[r2SCAN] AlIn2La [P4/mmm] (remark: doubtful): mean magnitude of the group velocity on the Fermi surface = 6.379 10⁵ m/s
[PBEsol] gallium oxide [Pnma], keeping the Sc2O3 lattice: frequency of the lowest Γ-point optical mode (negative values denote imaginary frequencies) = -190.5 cm^-1